Compound	Symmetry	System	Functional	Remark	Result
Zr₂PtGe₂	P4/mbm	neutral missing Zr atom, 30-atom supercell	vdW-DF-cx	doubtful: the average over energy may be far from the value at the Fermi level itself, and can even change the other way	average DOS within approximately ±0.4 eV of the Fermi level 0.482 states/eV per atom
FeCo₃Ga₂	P3̄m1	Mn incorporated on the Fe sublattice, 16.7% Mn-doped	DFT (r2SCAN)	-	average DOS within approximately ±0.4 eV of the Fermi level 0.473 states/eV per atom; near-E_F spin polarization -2.89 %; net spin magnetization integrated over the cell 32.58 μB; maximum spin magnetic moment on a single atom 3.089 μB
La₂Au₃Cu	Pmm2	Cd incorporated on the Au sublattice (next to 3 Au), 1/12 substitution	HSEsol	-	average DOS within approximately ±0.4 eV of the Fermi level 0.577 states/eV per atom
In₆Se₃S₂	C2/m	-	HSE12	-	average DOS within approximately ±0.4 eV of the Fermi level 0.161 states/eV per atom